Simulation summary

Q: What does DFT (LDA) give for Hf1 O6 Si2 in C222, no. 21 (strained +1.8% in shear between [100] and [010])?
A: The average nearest-neighbor distance ⟨d<sub>NN</sub>⟩ is 1.647 Å, the shortest center-to-vertex distance in the Hf coordination polyhedron is 1.914 Å and the longest Hf–X distance (X = first-shell neighbor) is 1.920 Å.

Task: estimate the DFT-r2SCAN result for In (indium) in R-3m, no. 166 (remark: doubtful).
Answer: average nearest-neighbor distance ⟨d<sub>NN</sub>⟩ 3.170 Å

Task: estimate the DFT-PBE result for Cd1 Hf1 In2 O6 in P-6m2, no. 187 (same cell size and shape as MgIn<sub>2</sub>HfO<sub>6</sub>).
Answer: average nearest-neighbor distance ⟨d<sub>NN</sub>⟩ 2.058 Å and average Cd-site bond length (5 nearest neighbors) 2.136 Å

Task: estimate the DFT-PBEsol result for ordered Ge<sub>0.125</sub>Si<sub>0.875</sub> in Amm2, no. 38 ([001] axis strained by +1%, remaining dimensions unchanged).
Answer: average nearest-neighbor distance ⟨d<sub>NN</sub>⟩ 2.367 Å, shortest center-to-vertex distance in the Ge coordination polyhedron 2.395 Å and longest Ge–X distance (X = first-shell neighbor) 2.404 Å

Q: What does DFT-PBE give for Li9 Si4 in P6<sub>3</sub>/mmc, no. 194 (same cell size and shape as Li<sub>9</sub>Ge<sub>4</sub>)?
A: The average nearest-neighbor distance ⟨d<sub>NN</sub>⟩ is 2.573 Å and the first-shell ⟨d⟩ at the Si site is 2.847 Å.

Task: estimate the DFT-PBE result for Ge2BiSb3Te8 in R3m (+1% biaxial strain in the (0001) plane, other dimensions held).
Answer: average nearest-neighbor distance ⟨d<sub>NN</sub>⟩ 3.040 Å, shortest center-to-vertex distance in the Bi coordination polyhedron 3.094 Å and longest Bi–X distance (X = first-shell neighbor) 3.373 Å

Task: estimate the DFT-PBE result for Na2PrTe2F in Cmmm (on the lattice of Na2ScTe2F).
Answer: average nearest-neighbor distance ⟨d<sub>NN</sub>⟩ 2.645 Å and average Pr-site bond length (2 nearest neighbors) 2.191 Å

Task: estimate the DFT-PBEsol result for O6 Pb2 Sc1 Ta1 in Pmm2, no. 25 (+1% equibiaxial strain in (001), other strain components zero).
Answer: average nearest-neighbor distance ⟨d<sub>NN</sub>⟩ 2.056 Å, shortest center-to-vertex distance in the Sc coordination polyhedron 1.992 Å and longest Sc–X distance (X = first-shell neighbor) 2.175 Å

Task: estimate the DFT-PBEsol result for Hf3 O8 Sn1 in Immm, no. 71 (same cell size and shape as Hf<sub>3</sub>TiO<sub>8</sub>).
Answer: average nearest-neighbor distance ⟨d<sub>NN</sub>⟩ 2.043 Å and average Sn-site bond length (6 nearest neighbors) 2.046 Å

Q: What does DFT-PBE give for Ga1 In1 O3 in R-3, no. 148 (strained +1.12% in shear between [1-100] and [11-20])?
A: The average nearest-neighbor distance ⟨d<sub>NN</sub>⟩ is 2.008 Å, the shortest center-to-vertex distance in the Ga coordination polyhedron is 1.975 Å and the longest Ga–X distance (X = first-shell neighbor) is 2.100 Å.

Q: What does DFT-PBE give for cubic calcium ruthenium trioxide in Pm-3m, no. 221 (same cell size and shape as SrRuO<sub>3</sub>)?
A: The average nearest-neighbor distance ⟨d<sub>NN</sub>⟩ is 2.148 Å and the average Ca-site bond length (12 nearest neighbors) is 2.805 Å.

Q: What does DFT-PBEsol give for Al2 C4 Ta3 Ti3 in P-3m1, no. 164 (strained +4.5% in shear between [1-100] and [0001])?
A: The average nearest-neighbor distance ⟨d<sub>NN</sub>⟩ is 2.214 Å, the shortest center-to-vertex distance in the Ta coordination polyhedron is 2.124 Å and the longest Ta–X distance (X = first-shell neighbor) is 2.232 Å.

Task: estimate the DFT-PBEsol result for Mg1 Mn1 in Pm-3m, no. 221 (remark: not the ground state; doubtful).
Answer: average nearest-neighbor distance ⟨d<sub>NN</sub>⟩ 2.752 Å and average Mg-site bond length (8 nearest neighbors) 2.752 Å

Task: estimate the DFT-r2SCAN result for Ba3 O9 Sn2 Zr1 in Pmm2, no. 25 (same cell size and shape as Ba<sub>3</sub>ZrTi<sub>2</sub>O<sub>9</sub>).
Answer: average nearest-neighbor distance ⟨d<sub>NN</sub>⟩ 2.197 Å and average Sn-site bond length (5 nearest neighbors) 2.031 Å

Task: estimate the DFT-PBE result for Li2 Ta1 Te2 in P-4m2, no. 115 (same cell size and shape as Li<sub>2</sub>VTe<sub>2</sub>).
Answer: average nearest-neighbor distance ⟨d<sub>NN</sub>⟩ 2.776 Å and average Ta-site bond length (4 nearest neighbors) 2.767 Å

Task: estimate the PBE+D3(BJ) result for ordered PtS<sub>0.5</sub>Se<sub>1.5</sub> in Cm, no. 8 (+1.6% equibiaxial strain in (100), other strain components zero).
Answer: average nearest-neighbor distance ⟨d<sub>NN</sub>⟩ 2.486 Å, shortest center-to-vertex distance in the S coordination polyhedron 2.434 Å and longest S–X distance (X = first-shell neighbor) 2.454 Å